formula & space group & case & method & remark & result \\
\hline
β-MoSi2 & P6222 & interstitial H, in the growth that favours it most, with chemical potentials relative to the elements of -0.71 eV for H & r²SCAN with HSE06 band edges + a hydrogenic model with r²SCAN's band mass & an unsure finite-size correction; not checked against measurements & formation energy with Fermi level at valence band top (charge 0) 2.83 eV \\
tetragonal perovskite BTO & - & Al$_{\mathrm{Ti}}$ defect, under the most favourable growth conditions for the dopant, Δμ_Al = -7.01 eV and Δμ_Ti = -8.88 eV relative to the elemental phases & r²SCAN with HSE06 band edges & the perfect host is probably unstable at 0 K; not checked against measurements & formation energy with Fermi level at valence band top (charge +1) 1.15 eV; formation energy with Fermi level at valence band top (charge -1) 2.21 eV; formation energy with Fermi level in mid gap 0.55 eV \\
2H-tungsten diselenide & - & Zn$_{\mathrm{W}}$ defect, under the most favourable growth conditions for the dopant, Δμ_Zn = -1.66 eV and Δμ_W = -1.83 eV relative to the elemental phases & r²SCAN+rVV10 with HSE06 band edges & the defect may not keep this charge in a larger cell; not checked against measurements & formation energy with Fermi level at valence band top (charge +2) 4.32 eV \\
α-germanium monotelluride & - & Ir$_{\mathrm{Ge}}$ defect, under the most favourable growth conditions for the dopant, Δμ_Ir = -1.45 eV and Δμ_Ge = -0.08 eV relative to the elemental phases & r²SCAN+rVV10 with HSE06 band edges & not checked against measurements & formation energy with Fermi level at valence band top (charge +1) 2.08 eV; formation energy with Fermi level at valence band top (charge -2) 3.14 eV; formation energy with Fermi level at valence band top (charge -3) 3.38 eV; formation energy with Fermi level in mid gap 2.30 eV \\
rhombohedral Sb2Te3 & R-3m & N on Te's site, on the 6c site with 3 Sb neighbours at a mean 3.00 Å, in the growth that favours it most, with chemical potentials relative to the elements of -1.03 eV for N and -0.22 eV for Te & r²SCAN+rVV10 with HSE06 band edges & an unsure finite-size correction; not checked against measurements & formation energy with Fermi level at valence band top (charge -1) 3.01 eV; formation energy with Fermi level in mid gap 2.79 eV \\
sinoite (disilicon dinitride oxide) & - & Pt$_{\mathrm{Si}}$ defect, under the most favourable growth conditions for the dopant, Δμ_Pt = -0.31 eV and Δμ_Si = -1.69 eV relative to the elemental phases & r²SCAN with HSE06 band edges & not converged with the cell's size; not checked against measurements & formation energy with Fermi level at valence band top (charge +2) 6.45 eV; formation energy with Fermi level at valence band top (charge +1) 6.70 eV; formation energy with Fermi level at valence band top (charge 0) 8.10 eV; formation energy with Fermi level at valence band top (charge -1) 10.69 eV; formation energy with Fermi level at valence band top (charge -2) 14.77 eV; formation energy with Fermi level in mid gap 7.38 eV \\
ferroelectric LiTaO3 & R3c & Ru on Li's site, in the growth that favours it most, with chemical potentials relative to the elements of 0 eV for Ru and -2.96 eV for Li & r²SCAN with HSE06 band edges & an unsure finite-size correction; not checked against measurements & formation energy with Fermi level at valence band top (charge +5) -10.24 eV; formation energy with Fermi level at valence band top (charge +4) -9.68 eV \\
wurtzite CdSe & P63mc & Ag on Cd's site, in the growth that favours it most, with chemical potentials relative to the elements of -0.16 eV for Ag and -1.4 eV for Cd & r²SCAN+rVV10 with HSE06 band edges & not checked against measurements & formation energy with Fermi level at valence band top (charge -1) 1.50 eV; formation energy with Fermi level in mid gap 0.71 eV \\
zinc-blende GeSi & F-43m & Zr on Si's site, in the growth that favours it most, with chemical potentials relative to the elements of -1.99 eV for Zr and 0 eV for Si & r²SCAN with HSE06 band edges & the defect may not keep this charge in a larger cell; not checked against measurements & formation energy with Fermi level at valence band top (charge +1) 3.93 eV; formation energy with Fermi level at valence band top (charge -2) 6.74 eV \\
In3AlAs4 & P-43m & Ru on In's site, an ordered alloy, in the growth that favours it most, with chemical potentials relative to the elements of -0.63 eV for Ru and -0.34 eV for In & r²SCAN+rVV10 with HSE06 band edges & not checked against measurements & formation energy with Fermi level at valence band top (charge +1) 1.97 eV; formation energy with Fermi level at valence band top (charge -1) 3.75 eV; formation energy with Fermi level at valence band top (charge -2) 5.32 eV; formation energy with Fermi level in mid gap 2.49 eV \\
beta-Ga2O3 & C2/m & F on O's site, on the 4i site with 3 Ga neighbours at a mean 1.91 Å, in the growth that favours it most, with chemical potentials relative to the elements of -3.82 eV for F and -3.37 eV for O & r²SCAN with HSE06 band edges + a hydrogenic model with r²SCAN's band mass & not checked against measurements & formation energy with Fermi level at valence band top (charge 0) 1.10 eV \\
zinc-blende GaP & F-43m & B on Ga's site, in the growth that favours it most, with chemical potentials relative to the elements of -0.26 eV for B and -0.35 eV for Ga & r²SCAN with HSE06 band edges & not converged with the cell's size; not checked against measurements & formation energy with Fermi level at valence band top (charge -1) 3.66 eV \\